Simulation summary

crystal, space group, case, method, remark, result
Al3Nb, I4/mmm, "vacancy-mediated migration of iron, replacing aluminum, with an aluminum-site vacancy as its partner", r²SCAN, -, net Bader charge of the Fe atom in the transition state -0.31 e; m_Fe at the TS 3.09 Bohr magnetons; transition-state relaxation volume -1.9 Å³; shortest Fe-Al interatomic distance at the saddle point 2.53 Å; shortest Fe-Nb interatomic distance at the saddle point 2.66 Å
NbN, P-6m2, iron dopant on a niobium site, r²SCAN, -, Bader charge on Fe 0.83 e; local magnetic moment on Fe 2.91 Bohr magnetons; defect relaxation volume -3.2 Å³; shortest Fe-N interatomic distance 2.28 Å; shortest Fe-Nb interatomic distance 2.82 Å
Ni2Si, Pnma, "vacancy-mediated migration of iron, Ni-substitutional, in a pair with V_Ni, axes chosen so that c > a > b", r²SCAN, -, net Bader charge of the Fe atom in the transition state -0.05 e; m_Fe at the TS 1.78 Bohr magnetons; transition-state relaxation volume -1.0 Å³; shortest Fe-Si interatomic distance at the saddle point 2.29 Å; shortest Fe-Ni interatomic distance at the saddle point 2.57 Å
Au, Fm-3m, "Fe migration by the vacancy mechanism, on Au's site, paired with a vacancy of Au", r²SCAN, -, net Bader charge of the Fe atom in the transition state 0.89 e; m_Fe at the TS 3.29 Bohr magnetons; transition-state relaxation volume -6.9 Å³; shortest Fe-Au interatomic distance at the saddle point 2.59 Å
AlIr, Pm-3m, "vacancy-mediated migration of iron, replacing aluminum, with an aluminum-site vacancy as its partner", r²SCAN, -, "Q_Bader(Fe), lowest-energy state 0.85 e; magnetic moment of the iron atom in the minimum-energy configuration 3.29 Bohr magnetons; relaxation volume in the lowest-energy state -6.9 Å³; nearest iron-iridium separation in the lowest-energy state 2.59 Å; nearest iron-aluminum separation in the lowest-energy state 2.97 Å"
interstitially incorporated Fe in amorphous Al2O3, -, "in charge state +2, mean value across supercells", r²SCAN, a learned potential made the glass, Bader charge of iron (Fe) at the saddle point of the diffusion hop 1.32 e; total magnetization at the diffusion saddle point 4 Bohr magnetons; dNN(Fe) at the migration transition state 1.94 Å; network deformation energy of the glass in the activated state of the diffusion hop 3.72 eV